{"compound": "hcp elemental thallium", "system": "r2SCAN structure", "method": "r²SCAN + spin-orbit coupling", "ρ₀λ product along a (constant mean free path approximation) [×10⁻¹⁶ Ω m²]": 15.5, "product of bulk resistivity and electron mean free path for current along c, with constant mean free path [×10⁻¹⁶ Ω m²]": 9.75, "ρλ (constant λ, from direction-averaged σ) [×10⁻¹⁶ Ω m²]": 12.9}